First-principles data

## Ge6Si5C3 (Cm), neutral Si vacancy (site 5 of 5), 28-atom cell, from the pure elements
SOGGA11 results
remark: doubtful: it includes the strain energy of another functional's geometry
ΔEf: 1.42 eV